Al₂MgCaLi₂N₄ (space group P-1), (01-1) facet
functional: r2SCAN
specific surface energy: 1.4 J/m2

Ti9O2N8 (space group R-3m), (0001) surface
functional: PBEsol
specific surface energy: 0.0 J/m2

AlCo₂Ta₂Sb (space group I-42d), (101) facet, no spin
functional: r2SCAN+rVV10
specific surface energy: 2.8 J/m2

Sn₂PbZr₂Y₃ (space group Cmcm), (110) facet
functional: r2SCAN
specific surface energy: 1.3 J/m2